Simulation summary

## Mo2C (Pbcn), Cl migration by the interstitial mechanism, in the fastest direction, along [001]
RPBE + harmonic transition-state theory on rescaled r2SCAN geometries and vibrations results
remark: not checked against measurements; the lowest interstitial has a host atom off its site, which may take a high barrier to reach; in the undisturbed crystal it would dissolve less, bind to vacancies more strongly and perhaps move faster; the small cell strains the saddle, raising its energy; one saddle of the network is mostly a move of host atoms, with an assumed prefactor; most of the impurity would be trapped at vacancies, so a measured diffusivity would be lower; reaching this path from the most stable site may cost more
log₁₀ D (D in m²/s) at 100 °C: -15.3
log₁₀ D (D in m²/s) at 400 °C: -11.6
log₁₀ D (D in m²/s) at 800 °C: -9.9
diffusion Ea (local Arrhenius slope, 400 °C): 0.62 eV
log10 D0 (D0 in m²/s, T = 400 °C): -7.0

## N2H4 adsorbed on aminated monoclinic HfO2(001), with 3.8 bridging NH2 and 3.8 bridging OH per nm², coverage 0.95 per nm², intact
r2SCAN+rVV10 results
remark: the surface is metastable, as it has a lower form
Q_Bader(adsorbate), net: 0.05 e
adsorption-induced change in vacuum level, ΔE_vac: -0.59 eV

## Q³ α-cristobalite SiO₂(101) surface (4.9 SiOH nm⁻²), band of the Hf-O stretch of OH bonded to Hf (mixed with the Hf-O stretch of O bonded to Hf and Ti; Hf-O stretch of OH bonded to Hf and Ti; one mode per cell) at the reacting site after the step Hf-O-H* + TiCl4 → Hf-O-TiCl3* + HCl (earlier: HfCl4 binds at O-H and loses Cl as HCl, then H2O replaces the grafted group's Cl with OH, releasing HCl (three times)), 1.6 nm² cell
rev-vdW-DF2 results
remark: such values missed their lab check in r2SCAN+rVV10; the product may have lower forms; less sure, as it couples to atoms that were held
harmonic vibrational wavenumber ν̃: 617 cm⁻¹

## the transition state of the gas-phase oxidative addition Co(CH2CHCH2)(CO)2 + CH4 → CoH(CH2CHCH2)(CH3)(CO)2, singlet path
ωB97X-D3(BJ) results
modulus of the imaginary frequency ω‡: 652 cm⁻¹
Hirshfeld fragment charge (first reactant): 0.06 e

## CO adsorbed on 4H-SiC(000-1), with one H on each top C atom, coverage 1.02 per nm², intact
rev-vdW-DF2//r2SCAN+rVV10 results
remark: not checked against measurements
adsorption energy (negative if bound): -0.10 eV

## Pt(111) slab with a p(2×2) array of O adatoms in threefold fcc positions (¼ monolayer), surface Pt atom (bonded to 9 Pt, and to O of the adsorbate; 1.2 Å below the adsorbate-free surface's top heavy atom) beside reacted acetic acid (split into C2H3O (on O and Pt) and OH (on Pt)), coverage 0.94 per nm²
r2SCAN ΔSCF on r2SCAN+rVV10 geometries results
remark: other products may be lower
binding energy of the Pt 4f7/2 photoemission line (zero at the Fermi level, calibrated using one measured line): 71.17 eV
ΔEB(Pt 4f7/2) relative to the substrate line: 0.11 eV
initial-state component of the Pt 4f7/2 binding energy shift with respect to the substrate line: 0.04 eV
final-state contribution to the Pt 4f7/2 core-level shift relative to the substrate peak: 0.07 eV

## Si (Fd3̄m), Ir substituting for Si at the interstitial-type Frank partial, Burgers vector 1/3⟨111⟩, line along ⟨110⟩, fault plane (111), core structure: 5/7 ring, with every atom fourfold, one defect per 15.4 Å of line
DFT (r2SCAN) results
remark: this method missed its lab check
binding energy to the dislocation (positive = attractive) for a mid-gap Fermi level, charge state -1 at the core and +1 in the bulk: 1.09 eV
binding energy to the dislocation in charge state +1 (positive = attractive): 0.84 eV
binding energy to the dislocation in charge state 0 (positive = attractive): 1.10 eV
binding energy to the dislocation in charge state -1 (positive = attractive): 1.52 eV

## TiSi2 (Cmcm), Mo migration by the vacancy mechanism, on Ti's site, paired with a vacancy of Ti, axes a < c < b
optB86b-vdW on r2SCAN geometries results
remark: not checked against measurements; activation energies built on it missed their lab check
energy barrier for migration parallel to [001]: 5.16 eV
upper estimate of the hopping barrier for two-dimensional migration within the (010) plane: 5.28 eV
Em (3D), upper bound: 6.74 eV
peak energy of the highest impurity–vacancy exchange step, measured from the most strongly bound impurity–vacancy pair: 5.16 eV

## interstitial H in amorphous In-Sn oxide (In:Sn = 9:1), 153-atom sample no. 6
HSE06 + transition-state theory with r2SCAN prefactors results
remark: a learned potential made the glass; the activation energy is too high, to judge by measurements on In-Ga-Zn oxides
log₁₀(D / cm² s⁻¹) in charge state +1 at 100 °C: -20.1
log₁₀(D / cm² s⁻¹) in charge state +1 at 200 °C: -16.1
log₁₀(D / cm² s⁻¹) in charge state +1 at 300 °C: -13.4
log₁₀(D / cm² s⁻¹) in charge state +1 at 400 °C: -11.6

## Al (Fm3̄m), hafnium diffusion via vacancies, on Al's site, paired with a vacancy of Al
PBEsol on r2SCAN geometries results
remark: the same calculation in r2SCAN missed its lab check on differences between solutes
Q with thermal equilibrium vacancies: 2.01 eV
activation energy of diffusion at a fixed vacancy concentration: 1.32 eV

## thermal ALD of NiSi on Ni/Si-terminated NiSi(010) (axes b < a < c) from NiCp(NO), then SiH2I2, doses: 10 Pa for 2 s then 100 Pa for 10 s, with 5 s purges
a mean-field microkinetic model on rev-vdW-DF2 (worse than guessing on published processes) results
remark: this model missed its lab check; growth from the precursor alone may be false; the model has no sink for the precursor's carbon, so any that stays limits growth; some by-products' volatility is assumed; no growth of NiSi, with solid Si3N4 favoured; that may be false, as this functional puts deposition too far uphill
net growth per cycle (GPC) of Ni at 400 °C: 0.00 atoms/nm²
net growth per cycle (GPC) of Si at 400 °C: 0.00 atoms/nm²

## SiH₂Cl₂/Si-terminated Mo₃Si(110) with an Mo precoverage of 17.7 nm⁻², 1.35 nm² cell
rev-vdW-DF2 results
remark: this method missed its lab check on clean surfaces; an adsorbed state may be short-lived; it may split as it lands
adsorption energy E_ads (negative = bound): -1.22 eV